Calculated properties

According to RPBE//rev-vdW-DF2, the reaction dmap* → CH3N(CH3)CH2C(CH3)O* + H* on Al/Ni-terminated NiAl(110) precovered with 6.4 O per nm² (0.94 nm² cell, dmap: 1-dimethylamino-2-propoxide) (remark: the surface itself rearranges; the layer rearranges into a higher form than its reference, and a lower one may exist; the barrier may be too high, as the path starts above the reactants' lowest state; the search may have missed a lower arrangement of the layer) has an activation energy of the reverse reaction from the separately adsorbed products of 0.27 eV. According to HSE06, a substitutional tungsten dopant in C [Fd-3m] (charge -1, spin 1/2, about D2d symmetry, nucleus: C with 4 C at 1.52 to 1.55 Å, 3.93 Å from the atom with the most spin, mean of 4 alike) has an isotropic ¹³C hyperfine coupling constant of 4.33 MHz, a dipolar part of the ¹³C hyperfine interaction, (A∥ − A_iso)/2 of 0.74 MHz, a local spin population from Voronoi analysis of 0.005 electrons, a site-projected net spin of s character (PAW sphere) of 0.001 electrons and a p contribution to the site's PAW-sphere spin magnetisation of 0.002 electrons. At the r2SCAN on HSE06 geometries level, a tin atom occupying a hafnium lattice site paired with a tungsten atom occupying a hafnium lattice site in monoclinic HfO2 (charge 0, spin 1, about C1 symmetry, nucleus: Hf with 7 O at 2.05 to 2.24 Å, 3.56 Å from the atom with the most spin, mean of 2 alike) (remark: hardly checked against measurements for such a metal; the isotropic part lacks core polarization) shows an A_iso(¹⁷⁷Hf) of 4.76 MHz and a dipolar ¹⁷⁷Hf hyperfine coupling constant T (A∥ = a_iso + 2T) of 0.21 MHz. According to rev-vdW-DF2, the elementary step Al(C2H5)3* → Al(C2H5)2* + C2H5* over the Al termination of Al3Ta(110) in the presence of preadsorbed iodine (5.0 atoms/nm²) (1.4 nm² surface supercell) (remark: this method missed its lab check on clean surfaces' barriers; the saddle has no imaginary mode on a rigid slab; any barrier to entering the layer is left out) has an E_TS − E(gas-phase reactant) of -0.57 eV. According to harmonic transition-state theory on rev-vdW-DF2, the dissociation of Ru(acac)3* into Ru(acac)2* and acac* on Ru(10-15) with 5.9 preadsorbed Al atoms per nm² (1.69 nm² cell, acac: acetylacetonate) (remark: this method missed its lab check on clean surfaces' barriers; a lower path, on which other bonds change too, may exist; may be too fast, as any rise to the separated fragments isn't counted) has a log₁₀ of the forward rate constant k_f (s⁻¹) at 200 °C of -2.2, a log₁₀ of the forward rate constant k_f (s⁻¹) at 300 °C of 0.6, a log₁₀ of the forward rate constant k_f (s⁻¹) at 400 °C of 2.6 and a common logarithm of the reaction probability per molecule striking the surface from the gas at 300 °C of 0.0. According to HSE06, C on Si's site next to a vacancy of Si in 4H-SiC [P63mc] (in its lowest form at each charge) (remark: the spin is unsure; not checked against measurements) has a thermodynamic transition level ε(-1/-2) relative to the valence band maximum at a hydrostatic volumetric strain of -1.5% of 2.363 eV, a thermodynamic transition level ε(-1/-2) relative to the valence band maximum at a hydrostatic volumetric strain of +1.5% of 2.326 eV, a (-1/-2) charge transition level above the VBM at -2% biaxial strain in the (001) plane of 2.203 eV, a (-1/-2) charge transition level above the VBM at +2% biaxial strain in the (001) plane of 2.257 eV, a Fermi level above E_V at which the stable charge state changes between -1 and -2, for the lowest-energy defect orientation at -1% strain under uniaxial stress along [100] of 2.262 eV and a Fermi level above E_V at which the stable charge state changes between -1 and -2, for the lowest-energy defect orientation at +1% strain under uniaxial stress along [100] of 2.310 eV. According to ωB97M-V//r2SCAN+rVV10, the reaction Ca* + 2 F* + Si(CH3)3(OCH3)(g) → Ca vacancy + CaF(OCH3)(g) + SiF(CH3)3(g) at a top Ca atom (originally bonded to 7 F) on CaF2(111) (surface unit cell of 1.52 nm²) (remark: r2SCAN+rVV10 missed its lab check on which materials etch) has an overall ΔE per removed atom of 6.79 eV. At the DD-PBE0 on HSE06 geometries level, interstitial H in zinc-blende InP [F-43m] (charge 0, spin 1/2, about C3v symmetry, nucleus: In with 3 P at 2.58 Å, with the most spin) (remark: this charge is never the stable one) shows a local spin population from Voronoi analysis of 0.340 electrons. At the PBEsol level, Si substituting for Ta at a ⟨100⟩ edge dislocation in Ta [Im-3m] (dislocation with b = ⟨100⟩ lying along ⟨011⟩ in the (011) slip plane, defect–image distance 9.3 Å along the line) shows a nearest-neighbor distance of Si at the dislocation core of 2.60 Å, a net charge of Si at the dislocation core from Löwdin population analysis of -0.25 e, a lowest-energy site to core center distance of 1.3 Å and an excess Voronoi volume of its most stable site in the clean dislocation core of -9.6 %. At the r2SCAN on HSE06 geometries level, a carbon atom occupying an oxygen lattice site paired with a fluorine atom occupying an oxygen lattice site in ordered Hf0.5Zr0.5O2 [Pc] (polar orthorhombic phase, Hf and Zr in alternate (001) planes, charge -2, spin 1/2, on the O site with 1 Hf and 2 Zr at a mean 2.11 Å and the O site with 2 Hf and 2 Zr at a mean 2.19 Å, about C1 symmetry, nucleus: Zr with 6 O at 2.11 to 2.43 Å and 1 F at 2.14 Å, with the most spin) (remark: not checked against measurements) shows a quadrupolar coupling constant of ⁹¹Zr of 20.7 MHz. According to optB88-vdW//rev-vdW-DF2, CH3 adsorbed on Mo(110) precovered with 10.7 O per nm² (1.12 nm² cell) (remark: the same calculation in rev-vdW-DF2 missed its lab check on clean surfaces; the layer has a lower arrangement that the search missed) has a surface binding energy of the adsorbate, E_b (negative if bound) of -2.28 eV. At the r2SCAN level, carbon at an interstitial site in zinc blende ZnS [F-43m] (remark: the spin is unsure; a lower state may be missing) shows a number of unpaired electrons (q = +3) of 1, a number of unpaired electrons (q = +2) of 0.0, a number of unpaired electrons (q = +1) of 1, a number of unpaired electrons (q = -1) of 1, a number of unpaired electrons (q = -2) of 0.0 and a μ_C in the PAW sphere at defect charge state q = +3 of 0.38 Bohr magnetons.